Computed values

Task: estimate the r²SCAN result for strontium tin arsenide (SrSnAs) [P4/nmm].
Answer: phonon-limited resistivity at 300 K 58.2 μΩ cm

Task: estimate the GGA-PBEsol result for PtCuBe2 [I4/mmm].
Answer: energy of formation -0.46 eV/atom

Q: What does r2SCAN+rVV10 give for platinum bromide (PtBr2) [Pnnm]?
A: The energy of formation is -0.23 eV/atom.
In experiments on PtBr2 (phase not stated), the formation enthalpy is -82 kJ/mol (298 K).

Task: estimate the r2SCAN+rVV10 result for cubic Br6Rb2Sn.
Answer: binding energy of the lowest exciton with the ions' screening 0.2091 eV, radius of the lowest exciton with the ions' screening 7.4 Å, phonon energy under which nine tenths of the ions' screening lies 29 meV, share by which the ions weaken the lowest exciton's binding 30 % and ratio of the direct exciton's binding energy to the energy of the highest polar phonons 7.14

Q: What does HSE give for SrBr2·H2O [Pnma]?
A: The computed band gap is 5.62 eV.

Q: What does an independent-particle absorption spectrum (r2SCAN+rVV10, shifted to HSE06's gap) give for Br9Cs3Sb2 [P-3m1]?
A: The birefringence at 589 nm is 0.019, the refractive index at 589 nm is 2.44 and the computed height of the onset of absorption above the band gap is 0.04 eV.

Q: What does r²SCAN give for Ca2PbI6 [R-3m]?
A: The mean electron mass is 0.46 m_e.

Task: estimate the r2SCAN+U result for lithium manganese chromium oxide (LiMnCrO4) [Imma].
Answer: computed band gap 1.37 eV

Q: What does r2SCAN+rVV10 give for BiBrS [P3m1]?
A: The density is 5.96 g/cm³, the energy above competing phases is 51 meV/atom and the cohesive energy is 2.97 eV/atom.
In experiments on BiBrS (Pnma), the density is 6.83 g/cm³ (298 K, X-ray).

Q: What does r2SCAN+rVV10 give for half-Heusler AuLiSb?
A: The computed band gap is 0.00 eV.

Q: What does r²SCAN give for FKN2O5 [Amm2]?
A: The density is 2.00 g/cm³, the energy above competing phases is 15 meV/atom and the cohesive energy is 3.59 eV/atom.

Q: What does HSE06 with spin-orbit coupling give for half-Heusler BiLuNi?
A: The band gap by HSE06 with spin-orbit coupling is 0.09 eV, the inversion energy by HSE06 (negative if inverted) is 0.81 eV and the topological band gap by HSE06 is 0.00 eV.

Q: What does r²SCAN give for barium magnesium arsenide (BaMg2As2) [I4/mmm]?
A: The volume is 25.9 Å³/atom.

Task: estimate the PBEsol with the coupling to phonons result for CsCl-type YZn.
Answer: Sommerfeld coefficient γ 12.24 mJ/(mol K²)

Task: estimate the r2SCAN+rVV10 result for GeSbSe2Br [R3m].
Answer: static permittivity 35.0

Task: estimate the rev-vdW-DF2 result for Br4F3GaGe2 [P-6m2].
Answer: net moment 0.00 μB/atom

Q: What does GGA-PBE give for Sn3Sb2Te3 [P4/mmm]?
A: The energy of formation is -0.17 eV/atom.

Q: What does r²SCAN give for lithium germanide (LiGe) [R-3m]?
A: The net moment is 0.00 μB/atom.

Task: estimate the evGW0 from r2SCAN result for BrCl4Cs [C2/m].
Answer: least direct gap by evGW0 5.21 eV

Task: estimate the r2SCAN+rVV10 result for Ga [P-3m1].
Answer: energy of formation 0.13 eV/atom

Q: What does r²SCAN give for indium gallium nitride (InGaN2) [Pna21]?
A: The hydrostatic piezoelectric coefficient is 0.1 pC/N, the least principal strain coefficient in a field along the polar axis is -2.7 pC/N, the largest piezoelectric shear coefficient is 7.1 pC/N and the largest coupling of a shear thickness vibration is 4.3 %.

Task: estimate the HSE result for AsB2NaO6 [P-31c].
Answer: computed least direct gap 5.60 eV

Q: What does phonons alone in r2SCAN, at 300 K give for C15 CaAl2 [Fd-3m]?
A: The mean free path of electrons at 300 K in r2SCAN is 12.0 nm.

Q: What does r2SCAN+rVV10 give for Cs2NaRhF6 [P63mc]?
A: The density is 4.98 g/cm³, the energy above competing phases is 8 meV/atom and the cohesive energy is 4.07 eV/atom.

Task: estimate the r²SCAN result for magnesium zinc thorium nitride (MgZnTh2N4) [Pmc21].
Answer: net moment 0.00 μB/atom

Task: estimate the r²SCAN result for Cu3Au-type Pt3Ti.
Answer: width of the hyperbolic range of photon energy 0.00 eV, chroma C* 5, lightness L* 83, redness a* 2, yellowness b* -5 and least plasma energy over polarisations 2.60 eV

Q: What does r²SCAN give for intermetallic BaCuAg [Pmma]?
A: The energy of formation is -0.13 eV/atom.

Q: What does r²SCAN give for NbOs3 [P63/mmc]?
A: The energy of formation is -0.08 eV/atom.

Task: estimate the r²SCAN result for zirconium lead hydride (Zr3PbH) [Pm-3m].
Answer: computed band gap 0.00 eV

Task: estimate the r2SCAN+rVV10 result for Ca2Ni(CN2)N [P4/mbm].
Answer: largest atomic moment 0.73 μB, magnetisation 0.00 T, size of the spin polarisation at Fermi level 0.0 % and lead of parallel spins over the best other order -5 meV per magnetic atom

Task: estimate the r²SCAN result for intermetallic NaZnBi [P4/nmm].
Answer: energy of formation -0.29 eV/atom

Q: What does isotropic Eliashberg theory in PBEsol give for B2 LuZn?
A: The superconducting temperature by isotropic Eliashberg theory is 0.4 K.